First-principles data

| Crystal | Space group | Case | Theory | Remark | Result |
|---|---|---|---|---|---|
| monoclinic K$_2$PuCl$_6$(110) surface | C2/m | 17.6 Å film | GGA-PBEsol | - | maximum site-projected spin moment 3.954 μB |
| Ta2Nb2Ru | I4/mmm | (001) surface, 16.3 Å film | r2SCAN meta-GGA | - | WF 4.07 eV |
| Nb4MnRuIr6 | C2/m | - | vdW-DF | - | calculated energy band gap 0.00 eV |
| tetragonal SrPdRuGe$_2$(100) surface | I$\bar{4}$m2 | 4.2 Å film | GGA-PBEsol | doubtful | electronic DOS in a window of about ±0.2 eV centered on the Fermi energy 0.727 states/eV per atom |
| tetragonal LaTi$_2$Rh$_2$ | I4/mmm | Lu-on-La substitution (LuLa), 1 in 5 | BEEF-vdW | doubtful: it includes the strain energy of another functional's geometry | ΔE$_{sub}$ 0.19 eV |
| triclinic K$_2$MgH$_4$Cr$_2$O$_{10}$ | P$\bar{1}$ | vanadium-on-Cr substitution, 1 in 6 | HSE06 hybrid DFT | - | lattice parameter along the a axis 5.732 Å; b lattice parameter 6.473 Å; c lattice constant 7.637 Å; average nearest-neighbor distance at the 4-coordinate dopant site 1.710 Å; volume change per atom 0.761 % |
| 5H-CaAlSi | P-6m2 | Sn substituting for Si (site 3 of 3), 1 in 20 | r2SCAN+SOC | doubtful: it includes the strain energy of another functional's geometry | ΔE$_{sub}$ 0.23 eV |
| orthorhombic EuHfS$_3$(100) surface | Pnma | 14.1 Å film | HSE06 hybrid DFT | - | net magnetization 1.40 μB per atom |